Calculated properties

bare Ru(0001), reaction [C3H4F3S]* + Ru(tmm)(CO)3 → [C3H4F3S]Ru(tmm)(CO)2* + CO (Ru(tmm)(CO)3 = tricarbonyl(trimethylenemethane)ruthenium) at a full inhibitor layer of CF3C2H4SH (bound by CF3C2H4SH → C3H4SF3* + ½ H2; 5.7 per nm²), 1.57 nm² cell, gas at 10 Pa by transition-state theory on optB88-vdW//r²SCAN+rVV10 (remark: not checked against measurements; from a constrained structure, not a true saddle; its electronic state is in doubt; the final products' energy is unknown; with estimated vibrations) → log10 of the net rate per site in s⁻¹, ignoring competing reactions (150 °C) -111.9, log10 of the net rate per site in s⁻¹, ignoring competing reactions (250 °C) -90.7, log10 of the net rate per site in s⁻¹, ignoring competing reactions (350 °C) -76.3
OH-terminated amorphous HfO2 (6.7 OH nm⁻²), reaction O-H* + Hf(NO3)4 → O-Hf(NO3)3* + HNO3 at a full inhibitor layer of butanethiol (bound by BuSH + OH* → C4H9S* + H2O; 3.3 per nm²), less one molecule per cell,, lateral cell area 1.19 nm², under 10 Pa of gas by transition-state theory on rev-vdW-DF2//r²SCAN+rVV10 (remark: not checked against measurements; a higher saddle may lie on the way; an unconfirmed saddle; one patch of a glass that a learned potential made; with estimated vibrations) → log10 of the net rate per site in s⁻¹, ignoring competing reactions (150 °C) 4.1, log10 of the net rate per site in s⁻¹, ignoring competing reactions (250 °C) 4.0, log10 of the net rate per site in s⁻¹, ignoring competing reactions (350 °C) 4.0